Calculated properties

freestanding (101)-oriented tetragonal ZrO2 (P42/nmc) thin film with a thickness of 6 cation layers, indexed on a 3.6 × 3.6 × 5.2 Å cell, with 2 H2O taken up on each face, doped with 2 Al for Zr and 1 O vacancy per 45 Å² cell, dopants in the outermost cation layer / r2SCAN+rVV10 (remark: not checked against measurements; includes a lasting rearrangement of the host) / effective coordination number averaged over Al sites 5.0 / mean distance from Al to its bonded neighbours 1.855 Å / avg. Al partial charge (Bader) 2.51 e / closest Al···Al contact distance 2.91 Å / closest Al-to-O-vacancy distance 4.38 Å / bond-vector change averaged over bonds far from the dopants 0.01 Å